compound, space group, system, functional, result
MnPt5Ni6, "P4/mmm, tetragonal", biaxially strained by +1% in the (001) plane, PET-OMat-S (machine-learned potential), energy relative to the unstrained structure 1.808 meV/atom; avg. in-plane stress (+ = tension) 2.141 GPa
cubic GaSb, -, -, GGA-PBEsol, volume 28.5 Å^3/atom